## gaseous B(GeH3)Cl2, name: dichloro(germyl)borane
binary-encounter-Bethe (BEB) theory on Hartree-Fock orbitals with an ωB97M-V threshold results
remark: this method missed its lab check
peak electron-impact total ionization cross section (TICS): 12.1 Å²

## gaseous AlH3(OMe2), name: (dimethyl ether)trihydridoaluminium
binary-encounter-Bethe (BEB) theory on G0W0 levels//ωB97X-D3(BJ) results
remark: this method missed its lab check
peak electron-impact total ionization cross section (TICS): 12.0 Å²

## gaseous BH3(AsH3), name: (arsine)trihydridoboron
binary-encounter-Bethe (BEB) theory on G0W0 levels//ωB97X-D3(BJ) results
remark: this method missed its lab check
peak electron-impact total ionization cross section (TICS): 8.73 Å²

## gaseous Sn(NEtMe)3, name: tris(ethylmethylamido)tin
binary-encounter-Bethe (BEB) theory on Hartree-Fock orbitals with an ωB97M-V threshold results
remark: this method missed its lab check
peak electron-impact total ionization cross section (TICS): 34.7 Å²

## gaseous Hf(MeCp)2, name: bis(methylcyclopentadienyl)hafnium
binary-encounter-Bethe (BEB) theory on G0W0 levels//ωB97X-D3(BJ) results
remark: not checked against measurements; a ground state's spin is unsure
peak electron-impact total ionization cross section (TICS): 37.5 Å²
electron energy at which the ionization cross section peaks: 66 eV

## gaseous SnF2(OH), name: difluoro(hydroxo)tin
binary-encounter-Bethe (BEB) theory on Hartree-Fock orbitals with an ωB97M-V threshold results
remark: this method missed its lab check
peak electron-impact total ionization cross section (TICS): 6.54 Å²

## gaseous As(NH2), name: amidoarsenic
binary-encounter-Bethe (BEB) theory on Hartree-Fock orbitals with an ωB97M-V threshold results
remark: this method missed its lab check; a ground state's spin is unsure
peak electron-impact total ionization cross section (TICS): 6.69 Å²

## gaseous GaH2(NHMe), name: dihydrido(methylamido)gallium
binary-encounter-Bethe (BEB) theory on G0W0 levels//ωB97X-D3(BJ) results
remark: this method missed its lab check
peak electron-impact total ionization cross section (TICS): 9.66 Å²